First-principles data

Q: What does LDA give for La2Ni17 (space group R-3m)?
A: The calculated band gap is 0.00 eV.

Q: What does TASK give for C₅H₈F₄N₂O (space group C2/c) (remark: doubtful)?
A: The CBM effective mass is 3.98 m₀.

Q: What does HSE06 give for ordered Mg₀.₅Zn₀.₅Pt₃ (space group Fm3̄m) (biaxial ε∥ = -2.4%, (111) plane)?
A: The calculated band gap is 0.00 eV.

Q: What does LDA give for Fe9Co2Ni (space group P4/mmm)?
A: The DOS within ~0.4 eV of EF is 1.028 states/eV per atom, the spin polarisation near the Fermi level is -16.66 %, the shear modulus (VRH average) is 100.6 GPa, the isotropic Young's modulus in the Voigt–Reuss–Hill (VRH) scheme is 263.7 GPa, the elastic constant C11 is 397.1 GPa and the elastic constant C12 is 104.8 GPa.

Task: estimate the r²SCAN+D3(BJ) result for Cl (space group Cmce) (remark: doubtful).
Answer: orientationally averaged effective hole mass (harmonic average) 3.905 m₀

Q: What does GGA-PBEsol give for ZrCu₄Al₈ (space group I4/mmm)?
A: The density is 4.973 g/cm³, the mean nearest-neighbor separation is 2.584 Å, the unit-cell parameter a is 8.625 Å, the unit-cell parameter c is 5.039 Å and the mean bond length between the Zr site and its 20 nearest neighbours is 3.167 Å.

Q: What does r²SCAN+D4 give for C5H4N2O3Se2 (space group P-1) (at 2 GPa)?
A: The volume per atom is 10.6 Å^3/atom.

Task: estimate the SevenNet-0 (machine-learned potential) result for Sn5S2SeTe2 (space group R-3m) (at 2 GPa).
Answer: volume per atom 27.2 Å^3/atom